When an O vacancy near the interface of amorphous La2O3 on amorphous HfO2 (2.2 Å into the amorphous HfO2 from interface 2, at a site bonded to 4 Hf) is calculated with TASK (remark: one site in one model; shallow levels aren't counted; the defect moves or rebonds away from this site; a lower structure may be missing), the stable charge with the Fermi level at the VBM of amorphous La2O3 is 2 e and the stable charge with the Fermi level at the CBM of amorphous La2O3 is -2 e.